DFT results

Compound	Case	Theory	Remark	Result
w-ZnO with 12.5% Al and 6.25% compensating vacancies on the cation sublattice	stress-free, one quasi-random Zn39Al6O48 cell, lowest unconstrained path found for polarization reversal in 48 formula units	HSE06 on r²SCAN+rVV10 geometries	not checked against measurements	activation barrier for ferroelectric switching 25.8 meV per formula unit
BeO (wurtzite), Zn content 8.33% of cation sites	stress-free, one quasi-random Be44Zn4O48 cell, lowest unconstrained path found for polarization reversal in 48 formula units	r²SCAN	not checked against measurements	activation barrier for ferroelectric switching 50.2 meV per formula unit
wurtzite GaN with 4.17% Li and 8.33% Ti on the cation sublattice	stress-free, one quasi-random Ga42Ti4Li2N48 cell, uniform polarization reversal through the layered hexagonal structure	r²SCAN+rVV10	not checked against measurements	activation barrier for ferroelectric switching 374.8 meV per formula unit; energy difference between the reversed and initial states at fixed dopant positions -5.0 meV per formula unit; c-axis spontaneous polarization, half the polarization change on switching 132.1 μC cm⁻²
polar orthorhombic (Pca21) ZrO2 with Ca on 6.25% of the cation sites and Ta on 12.5% of the cation sites	stress-free, one quasi-random Zr26Ta4Ca2O64 cell, lowest unconstrained path found for polarization reversal in 32 formula units	GGA-PBEsol	not checked against measurements	activation barrier for ferroelectric switching 24.2 meV per formula unit
ZnO (wurtzite), Be content 25% of cation sites	(0001) film at +2% biaxial strain, one quasi-random Zn36Be12O48 cell, lowest unconstrained path found for polarization reversal in 48 formula units	r²SCAN	not checked against measurements	activation barrier for ferroelectric switching 44.8 meV per formula unit
wurtzite AlN with Mg on 16.7% of the cation sites and Ti on 16.7% of the cation sites	(0001) film at +3% biaxial strain, one quasi-random Al32Mg8Ti8N48 cell, lowest unconstrained path found for polarization reversal in 48 formula units	HSE06 on r²SCAN+rVV10 geometries	not checked against measurements	activation barrier for ferroelectric switching 54.5 meV per formula unit
polar orthorhombic Hf<sub>0.5</sub>Zr<sub>0.5</sub>O<sub>2</sub> (space group Pca2_1) with 12.5% of the cations replaced by Y and 6.25% of the anions replaced by F	stress-free, one quasi-random Hf14Zr14Y4O60F4 cell, uniform polarization reversal with oxygen crossing the cation planes, through Pbcm	HSE06 on r²SCAN+rVV10 geometries	not checked against measurements	activation barrier for ferroelectric switching 169.9 meV per formula unit
wurtzite AlN with 16.7% Ca and 16.7% Zr on the cation sublattice	(0001) film at +3% biaxial strain, one quasi-random Al32Ca8Zr8N48 cell, uniform polarization reversal through the layered hexagonal structure	r²SCAN	not checked against measurements	activation barrier for ferroelectric switching 161.7 meV per formula unit; energy difference between the reversed and initial states at fixed dopant positions -16.7 meV per formula unit; c-axis spontaneous polarization, half the polarization change on switching 94.5 μC cm⁻²
polar orthorhombic (Pca21) Hf<sub>0.5</sub>Zr<sub>0.5</sub>O<sub>2</sub> with Ba on 3.12% of the cation sites and compensating vacancies on 1.56% of the O sites	(111) film at +1% biaxial strain, one quasi-random Zr16Hf15BaO63 cell, uniform polarization reversal with the polar and spacer layers swapping roles	HSE06 on r²SCAN+rVV10 geometries	not checked against measurements; the band's highest image may be no saddle; may be too low, as this method's own top may lie elsewhere; another path to the same state is lower	activation barrier for ferroelectric switching 47.0 meV per formula unit
polar orthorhombic (Pca21) Hf<sub>0.5</sub>Zr<sub>0.5</sub>O<sub>2</sub> with Ba on 6.25% of the cation sites and compensating vacancies on 3.12% of the O sites	(111) film at 0% biaxial strain, one quasi-random Hf15Zr15Ba2O62 cell, uniform polarization reversal with oxygen crossing the cation planes, through Pbcm	r²SCAN	not checked against measurements	activation barrier for ferroelectric switching 134.4 meV per formula unit; energy difference between the reversed and initial states at fixed dopant positions 0.2 meV per formula unit; c-axis spontaneous polarization, half the polarization change on switching 61.8 μC cm⁻²
polar orthorhombic (Pca21) ZrO<sub>2</sub> with La on 6.25% of the cation sites and compensating vacancies on 1.56% of the O sites	(111) film at +2% biaxial strain, one quasi-random Zr30La2O63 cell, uniform polarization reversal with oxygen crossing the cation planes, through Pbcm	HSE06 on r²SCAN+rVV10 geometries	not checked against measurements	activation barrier for ferroelectric switching 162.1 meV per formula unit
wurtzite AlN with 8.33% B and 8.33% Gd on the cation sublattice	stress-free, one quasi-random Al40B4Gd4N48 cell, lowest unconstrained path found for polarization reversal in 48 formula units	LDA	not checked against measurements	activation barrier for ferroelectric switching 75.8 meV per formula unit
wurtzite GaN with 25% Be and 25% Ge on the cation sublattice	stress-free, one quasi-random Ga24Be12Ge12N48 cell, lowest unconstrained path found for polarization reversal in 48 formula units	GGA-PBEsol	not checked against measurements	activation barrier for ferroelectric switching 97.4 meV per formula unit
polar orthorhombic (Pca21) HfO<sub>2</sub> with Gd on 12.5% of the cation sites and compensating vacancies on 3.12% of the O sites	(111) film at +2% biaxial strain, one quasi-random Hf28Gd4O62 cell, lowest unconstrained path found for polarization reversal in 32 formula units	HSE06 on r²SCAN+rVV10 geometries	not checked against measurements	activation barrier for ferroelectric switching 35.2 meV per formula unit
wurtzite AlN with Ca on 8.33% of the cation sites and Ti on 8.33% of the cation sites	(0001) film at +3% biaxial strain, one quasi-random Al40Ca4Ti4N48 cell, lowest unconstrained path found for polarization reversal in 48 formula units	GGA-PBEsol	not checked against measurements	activation barrier for ferroelectric switching 57.5 meV per formula unit
wurtzite ZnO with Li on 4.17% of the cation sites and B on 4.17% of the cation sites	stress-free, one quasi-random Zn44Li2B2O48 cell, lowest unconstrained path found for polarization reversal in 48 formula units	r²SCAN+rVV10	not checked against measurements	activation barrier for ferroelectric switching 61.5 meV per formula unit
wurtzite GaN with 12.5% Be and 12.5% Sn on the cation sublattice	stress-free, one quasi-random Ga36Be6Sn6N48 cell, lowest unconstrained path found for polarization reversal in 48 formula units	GGA-PBEsol	not checked against measurements	activation barrier for ferroelectric switching 103.8 meV per formula unit
o-Hf<sub>0.75</sub>Zr<sub>0.25</sub>O<sub>2</sub> (Pca2₁, polar) with 6.25% of O sites vacant and uncompensated	stress-free, one quasi-random Hf24Zr8O60 cell, uniform polarization reversal with oxygen crossing the cation planes, through Pbcm	GGA-PBEsol	not checked against measurements	activation barrier for ferroelectric switching 118.5 meV per formula unit; energy difference between the reversed and initial states at fixed dopant positions 7.1 meV per formula unit; c-axis spontaneous polarization, half the polarization change on switching 64.3 μC cm⁻²
polar orthorhombic (Pca21) ZrO<sub>2</sub> with Zn on 3.12% of the cation sites and compensating vacancies on 1.56% of the O sites	(001) film at -2% biaxial strain, one quasi-random Zr31ZnO63 cell, uniform polarization reversal through the tetragonal structure	GGA-PBEsol	not checked against measurements	activation barrier for ferroelectric switching 31.0 meV per formula unit; energy difference between the reversed and initial states at fixed dopant positions 9.4 meV per formula unit; c-axis spontaneous polarization, half the polarization change on switching 56.1 μC cm⁻²
polar orthorhombic (Pca21) ZrO<sub>2</sub> with Si on 3.12% of the cation sites and Ce on 3.12% of the cation sites	stress-free, one quasi-random Zr30SiCeO64 cell, uniform polarization reversal with the polar and spacer layers swapping roles	r²SCAN+rVV10	not checked against measurements	activation barrier for ferroelectric switching 16.4 meV per formula unit; energy difference between the reversed and initial states at fixed dopant positions 0.5 meV per formula unit; c-axis spontaneous polarization, half the polarization change on switching 46.2 μC cm⁻²
polar orthorhombic (Pca21) HfO<sub>2</sub> with La on 6.25% of the cation sites and Ta on 6.25% of the cation sites	(001) film at -2% biaxial strain, one quasi-random Hf28La2Ta2O64 cell, uniform polarization reversal through the tetragonal structure	LDA	not checked against measurements	activation barrier for ferroelectric switching 54.3 meV per formula unit; energy difference between the reversed and initial states at fixed dopant positions -6.8 meV per formula unit; c-axis spontaneous polarization, half the polarization change on switching 59.1 μC cm⁻²
wurtzite GaN with 25% Sr and 25% Zr on the cation sublattice	stress-free, one quasi-random Ga24Sr12Zr12N48 cell, lowest unconstrained path found for polarization reversal in 48 formula units	r²SCAN	not checked against measurements	activation barrier for ferroelectric switching 23.2 meV per formula unit
wurtzite Al0.75Sc0.25N with Hf on 6.25% of the cation sites and compensating vacancies on 2.08% of the cation sites	(0001) film at 0% biaxial strain, one quasi-random Al32Sc12Hf3N48 cell, uniform polarization reversal through the layered hexagonal structure	HSE06 on r²SCAN+rVV10 geometries	not checked against measurements	activation barrier for ferroelectric switching 198.4 meV per formula unit
wurtzite AlN with 8.33% Ca and 8.33% Hf on the cation sublattice	(0001) film at -3% biaxial strain, one quasi-random Al40Ca4Hf4N48 cell, lowest unconstrained path found for polarization reversal in 48 formula units	r²SCAN+rVV10	not checked against measurements	activation barrier for ferroelectric switching 89.9 meV per formula unit
Hf<sub>0.5</sub>Zr<sub>0.5</sub>O<sub>2</sub> in the polar orthorhombic Pca2_1 phase	(101) film at +1% biaxial strain, one quasi-random Hf16Zr16O64 cell, uniform polarization reversal through the tetragonal structure	r²SCAN	not checked against measurements	activation barrier for ferroelectric switching 54.9 meV per formula unit; c-axis spontaneous polarization, half the polarization change on switching 49.3 μC cm⁻²
w-ZnO with 2.08% Sn and 2.08% compensating vacancies on the cation sublattice	stress-free, one quasi-random Zn46SnO48 cell, uniform polarization reversal through the layered hexagonal structure	LDA	not checked against measurements	activation barrier for ferroelectric switching 92.1 meV per formula unit; energy difference between the reversed and initial states at fixed dopant positions 0.0 meV per formula unit; c-axis spontaneous polarization, half the polarization change on switching 83.7 μC cm⁻²
polar orthorhombic (Pca21) HfO<sub>2</sub> with Mg on 3.12% of the cation sites and W on 3.12% of the cation sites	stress-free, one quasi-random Hf30MgWO64 cell, uniform polarization reversal with oxygen crossing the cation planes, through Pbcm	r²SCAN+rVV10	not checked against measurements	activation barrier for ferroelectric switching 163.6 meV per formula unit; energy difference between the reversed and initial states at fixed dopant positions -1.0 meV per formula unit; c-axis spontaneous polarization, half the polarization change on switching 69.0 μC cm⁻²
wurtzite ZnO with Y on 4.17% of the cation sites and compensating vacancies on 2.08% of the cation sites	stress-free, one quasi-random Zn45Y2O48 cell, lowest unconstrained path found for polarization reversal in 48 formula units	LDA	not checked against measurements	activation barrier for ferroelectric switching 56.0 meV per formula unit
ZnS (wurtzite), Cd content 16.7% of cation sites	stress-free, one quasi-random Zn40Cd8S48 cell, lowest unconstrained path found for polarization reversal in 48 formula units	LDA	not checked against measurements	activation barrier for ferroelectric switching 85.2 meV per formula unit
wurtzite AlN with 12.5% Be and 12.5% Zr on the cation sublattice	stress-free, one quasi-random Al36Be6Zr6N48 cell, lowest unconstrained path found for polarization reversal in 48 formula units	HSE06 on r²SCAN+rVV10 geometries	not checked against measurements	activation barrier for ferroelectric switching 53.0 meV per formula unit
polar orthorhombic (Pca21) HfO<sub>2</sub> with Lu on 6.25% of the cation sites and compensating vacancies on 1.56% of the O sites	(111) film at +2% biaxial strain, one quasi-random Hf30Lu2O63 cell, uniform polarization reversal with the polar and spacer layers swapping roles	HSE06 on r²SCAN+rVV10 geometries	not checked against measurements; may be too low, as this method's own top may lie elsewhere; another path to the same state is lower	activation barrier for ferroelectric switching 42.2 meV per formula unit
polar orthorhombic (Pca21) HfO<sub>2</sub> with Ti on 6.25% of the cation sites	(001) film at +1% biaxial strain, one quasi-random Hf30Ti2O64 cell, lowest unconstrained path found for polarization reversal in 32 formula units	LDA	not checked against measurements; the path passes a structure below both polar states; the saddle is unconfirmed	activation barrier for ferroelectric switching 26.8 meV per formula unit